Compound; System; Functional; Remark; ¹⁴N nuclear quadrupole coupling constant [MHz]
beta-silicon nitride; native Si interstitial, charge +3, spin 1/2, about Cs symmetry, nucleus: N with 3 Si at 1.76 to 1.80 Å, 2.29 Å from the atom with the most spin; DD-PBE0 on HSE06 geometries; the sign means little, as η is near 1; 0.64
wurtzite gallium nitride; P incorporated on the N sublattice paired with a F interstitial, charge 0, spin 1/2, about Cs symmetry, nucleus: N with 4 Ga at 1.93 to 1.98 Å, 3.19 Å from the atom with the most spin; DD-PBE0 on HSE06 geometries; "this charge is never the stable one; the sign means little, as η is near 1"; -0.38